DFT results

When monoclinic C15H20O4 (space group P2_1) is calculated with r²SCAN+rVV10, the nearest neighbours (H–O) is 0.99 Å, the nearest neighbours (C–H) is 1.09 Å, the nearest neighbours (C–O) is 1.21 Å and the nearest neighbours (C–C) is 1.34 Å.
When PbFeGe3O7(OH)2·H2O (space group P21/m) is calculated with r²SCAN+U, the nearest neighbours (O–H) is 0.98 Å, the nearest neighbours (Ge–O) is 1.74 Å, the nearest neighbours (Fe–O) is 2.05 Å and the nearest neighbours (Pb–O) is 2.50 Å.
When tetragonal VFeCo2 (space group P4/mmm) is calculated with r²SCAN, the nearest neighbours (Fe–Co) is 2.51 Å and the nearest neighbours (V–Co) is 2.51 Å.
When monoclinic SrLaGaS4 (space group P2_1/m) is calculated with r²SCAN+rVV10, the nearest neighbours (Ga–S) is 2.24 Å, the nearest neighbours (La–S) is 2.89 Å and the nearest neighbours (Sr–S) is 2.95 Å.
When monoclinic BaLa3Mn4O10 (space group Cc) is calculated with r²SCAN+U, the nearest neighbours (Mn–O) is 1.93 Å, the nearest neighbours (La–O) is 2.30 Å and the nearest neighbours (Ba–O) is 2.60 Å.
We ran r²SCAN on hexagonal CaMgPd (space group P-62m) and found that its nearest neighbours (Mg–Pd) is 2.79 Å and its nearest neighbours (Ca–Pd) is 3.05 Å.
We ran r²SCAN+rVV10 on monoclinic IrBrCl3 (space group Cc) and found that its nearest neighbours (Ir–Cl) is 2.27 Å and its nearest neighbours (Ir–Br) is 2.39 Å.
We ran r²SCAN on Fr3CmSb2O6 (space group P-3m1) and found that its nearest neighbours (Sb–O) is 1.95 Å, its nearest neighbours (Cm–O) is 2.38 Å and its nearest neighbours (Fr–O) is 3.20 Å.
We ran r²SCAN on monoclinic Ti8AlGe2 (space group C2/m) and found that its nearest neighbours (Ti–Ge) is 2.63 Å, its nearest neighbours (Ti–Ti) is 2.69 Å and its nearest neighbours (Ti–Al) is 2.73 Å.
When tetragonal SrRhPtGe2 (space group I-4m2) is calculated with r²SCAN, the nearest neighbours (Pt–Ge) is 2.49 Å, the nearest neighbours (Rh–Ge) is 2.49 Å and the nearest neighbours (Sr–Ge) is 3.29 Å.
We ran r²SCAN on tetragonal Y12Al7As (space group I4/mcm) and found that its nearest neighbours (Al–Al) is 2.76 Å, its nearest neighbours (Y–Al) is 3.00 Å and its nearest neighbours (Y–As) is 3.02 Å.
When Heusler Co2FeSi is calculated with r²SCAN, the nearest neighbours (Co–Fe) is 2.43 Å and the nearest neighbours (Co–Si) is 2.43 Å.